Calculated properties

Crystal	Case	Method	Remark	Result
amorphous 2:2:1 indium-gallium-zinc oxide	O atom (bonded to 2 In and 1 Ga at 1.86 to 2.16 Å), defect-free, quenched sample 5	r2SCAN	such values missed their lab check; a learned potential made the glass	quadrupole coupling C_Q of ¹⁷O 5.26 MHz; field-gradient asymmetry η 0.35
Si on Hf's site in a stack of amorphous HfO2 between Pt(111) electrodes	3.2 Å from the electrode's outer plane at interface 1, in the amorphous HfO2, at a site bonded to 6 O, 9.9×10¹³ per cm²	HSE06	one site in one model; run without spin; a hybrid's energy for a metal is a doubtful reference; not checked against measurements	formation energy at the electrode's Fermi level (against Si and hcp Hf) 2.68 eV
NO⁻ formation from Rh(CO)₃(NO) by gas-phase DEA with loss of neutral Rh(CO)₃	-	ωB97M-V//ωB97X-D3(BJ)	not checked against measurements; the double hybrid and the other functionals disagree	thermochemical threshold energy at 0 K 1.02 eV
OH-terminated amorphous SiO₂ (4.1 OH nm⁻²)	C atom (in C3H9OSi; bonded to 3 H and O) of the adsorbed product of the step O-H* + SiMe3(OMe) → O-SiMe2(OMe)* + CH4, coverage 0.69 per nm²	PBEsol ΔSCF on r2SCAN+rVV10 geometries	not checked against measurements; one small patch, and a learned potential made the glass; the surface is metastable, as it has a lower form; the product may have lower forms	core-level C 1s binding-energy shift (relative to C bonded to 3 H and O in gaseous SiMe3(OMe)) 0.01 eV
a free-standing (111) film of 4 cation layers cut from cubic P-43m HfO2	bare, held to its symmetry	one-shot HSE06 on r2SCAN+rVV10 orbitals and geometries	this method missed its lab check; keeps its phase only while its symmetry is held; the k-mesh can miss a band edge	ionisation energy (from the bulk band edge, face with the higher vacuum level) 8.43 eV; ionisation energy (from the bulk band edge, face with the lower vacuum level) 8.38 eV
the reaction CH3CH2CH2C* → CH3CH2CHC* + H* on Al-terminated RuAl(100)	-	rev-vdW-DF2	-	C-H distance in the transition state (breaking bond) 1.80 Å; magnitude of the transition state's imaginary frequency (rigid slab) 557 cm-1; net Bader charge on the adsorbate in the transition state -2.02 e; zero-point correction to the forward barrier -0.13 eV
gas-phase dissociative ionization e⁻ + SiMe2(OH)2 → SiMe(OH)2⁺ + CH3 + 2 e⁻	-	ωB97M-V//ωB97X-D3(BJ)	not checked against measurements	thermochemical threshold energy at 0 K 10.31 eV
amorphous InGaZnO₄ quenched at 270 K/ps	O atom (bonded to 2 In and 2 Zn; 2.86 Å from the defect) at an O vacancy holding two H (charge 0; as two H on metals; the missing O was bonded to 2 Ga and 1 Zn; nearest metals Zn at 1.8 Å, Ga at 2.0 Å, Ga at 2.2 Å, In at 3.6 Å and Zn at 3.7 Å)	LAK on r2SCAN geometries	such values missed their lab check; a learned potential made the glass; includes a lasting rearrangement of the glass	quadrupole coupling C_Q of ¹⁷O -2.69 MHz
gas-phase reaction TiCp2(NH2)2 → TiCp2(NH2) + NH2	-	PBE0-D3(BJ)	-	Ti-N distance to the leaving ligand in the reactant 1.958 Å; total Wiberg-Mayer bond order to the leaving ligand 0.95; relaxed force constant of the bond that breaks 188 N/m; Bader charge on the leaving ligand in the reactant -0.56 e; electronic dissociation energy to unrelaxed fragments 291 kJ/mol
He + Cd system (two neutral atoms in free space)	lowest electronic state found, relative to the separate atoms	scalar-relativistic PBE0	not checked against measurements	interaction energy (1.3 Å apart) 6.909 eV; interaction energy (1.4 Å apart) 4.897 eV; interaction energy (1.5 Å apart) 3.544 eV; interaction energy (1.6 Å apart) 2.611 eV; interaction energy (1.8 Å apart) 1.476 eV; interaction energy (2 Å apart) 0.860 eV
c-[CCH(O)CHCHCHCH]* → CHCHCHCHCCHO* on Ir(211)	-	optB88-vdW//rev-vdW-DF2	the same calculation in rev-vdW-DF2 missed its lab check	activation barrier from the adsorbed reactant 0.50 eV
gaseous TaClBr	name: bromochlorotantalum	r2SCAN-D4//ωB97X-D3(BJ)	the doublet is spin-contaminated, so the true gap may differ much; a ground state's spin is unsure	electronic energy of the doublet relative to the quartet 0.16 eV
amorphous In-Ga-O with In:Ga = 3:1	O atom (of a hydroxyl; neighbours In at 2.14 Å (which has 6 O), In at 2.25 Å (6 O), In at 2.27 Å (6 O); H at 0.995 Å; 0.99 Å from the defect) at an O vacancy holding two H (charge +2; as one H on metal and a hydroxyl; the missing O was bonded to 1 In and 2 Ga; nearest metals In at 1.8 Å, Ga at 1.8 Å, Ga at 2.7 Å, Ga at 2.9 Å and Ga at 3.5 Å)	LAK on r2SCAN geometries	such values missed their lab check; a learned potential made the glass	quadrupole coupling C_Q of ¹⁷O -4.76 MHz; field-gradient asymmetry η 0.47
clean In₀.₅Ga₀.₅As(110) surface	etch step *AsH2 + *AsH → *As + AsH3(g) (AsH3 forming from AsH2 and a neighbouring AsH; once the site has reacted with 3 HF), 1.46 nm² cell	RPBE//r2SCAN+rVV10	not checked against measurements; other bonds change too; the alloy is an ordered stand-in; the initial surface may have a lower form	reaction energy (to the separated products, at the best site found) 0.49 eV
monoclinic HfO2(010) between TiN(001) electrodes	O atom (bonded to 3 Hf at 2.04 to 2.16 Å; 3.1 Å from the defect's centre; 4.4 Å into the monoclinic HfO2(010) from the electrode's outer plane) at N on O's site (2.1 Å into the monoclinic HfO2(010) from the electrode's outer plane) in a stack	r2SCAN	one small model of the interface; the stack has a lower, rebuilt form; includes a wider rearrangement of the stack; atoms move off their sites	Bader charge of O (ground state) -1.36 e; gain of electrons on the atom with a core hole (in the bands within about 1 eV of the Fermi level) 0.00
gallium nitride (GaN)	interstitial N next to a substitutional Al impurity at the Ga site, charge -1, C1 symmetry, local vibrational mode: the 7th highest of 8, in a phonon gap	r2SCAN	-	share of the mode's kinetic energy (on the defect's Al) 0.46; share of the mode's kinetic energy (on an N 1.91 Å from the defect's Al) 0.05; share of the mode's kinetic energy (on an N 1.93 Å from the defect's Al, the higher in share of 2 such) 0.04; share of the mode's kinetic energy (on the defect's N) 0.03; share of the mode's kinetic energy (on a Ga 1.81 Å from the defect's N) 0.03; share of the mode's kinetic energy (on an N 1.49 Å from the defect's N) 0.03
Rh₈₀N₂₀ in amorphous form	melt-quenched, atoms at rest	PBEsol + Kubo-Greenwood	the same calculation in r2SCAN missed its lab check on glasses; some light atoms bonded to each other; a learned potential made the glass	residual resistivity 94.3 μΩ cm
CHNC(CH₃)NC/Co(0001)	-	RPBE//rev-vdW-DF2	the same calculation in rev-vdW-DF2 missed its lab check; some starts fell apart, so it may be short-lived	formation energy (against CH4(g), NH3(g) and H2(g)) 7.21 eV
amorphous 10:1:1 indium-gallium-zinc oxide	O atom (bonded to 4 In at 2.08 to 2.48 Å), defect-free, quenched sample 3	r2SCAN	such values missed their lab check; a learned potential made the glass	quadrupole coupling C_Q of ¹⁷O -3.09 MHz; field-gradient asymmetry η 0.65
Si₄₀C₄₄H₆₀ model of a-SiC:H at 42 at% H	reaction Si-H + NH3 → Si-NH2 + H2 of one molecule with one Si-H bond, at one 1.5 Å bond picked for a low transition state, with the attacked Si bonded to 1 H and 3 C, and the leaving H to 1 Si	transition-state theory on r2SCAN+rVV10	not checked against measurements; the glass is a bond-switching model; other bonds change too; may be several orders of magnitude too high; rough, as the saddle's unstable mode wasn't resolved; no tunnelling or back reaction	log10 of the rate constant in s⁻¹ (once the molecule is beside the bond, 25 °C) -19.3; log10 of the rate per bond in s⁻¹ (in equilibrium with the gas at 1 bar, 25 °C) -22.2
gas-phase dissociative electron attachment e⁻ + SiCl2(NHMe2) → SiCl(NHMe2)⁻ (as loosely held pieces) + Cl	-	B2GP-PLYP-D3(BJ)//ωB97X-D3(BJ)	not checked against measurements	thermochemical threshold energy at 0 K 4.02 eV
β-Si₃N₄(0001) surface with 6.0 NH₂/nm² and 6.0 NH/nm²	reaction N-SiH2Cl* + NH2 → N-SiHCl* + NH3 (hydrogen abstraction by a radical; following N-H* + SiH2Cl2 → N-SiH2Cl* + HCl; the grafted Si is bonded to one NH of the surface), 1.50 nm² cell	HSE06-D3(BJ)//r2SCAN+rVV10 with a CCSD(T) cluster correction	not checked against measurements; no other adsorption site was searched	adsorption energy before reaction (negative if bound) -0.20 eV
gas-phase reaction Ga(mmp) → Ga + mmp	mmp: 1-methoxy-2-methyl-2-propoxo	PBE0-D3(BJ)	not checked against measurements	bond dissociation enthalpy at 298 K 404.4 kJ/mol; reaction entropy at 298 K and 1 bar 133 J/(mol K)
gaseous RhCp(SMe2)⁺	cation of: (cyclopentadienyl)(dimethyl sulfide)rhodium	ωB97M-V//ωB97X-D3(BJ)	-	ground-state spin multiplicity 2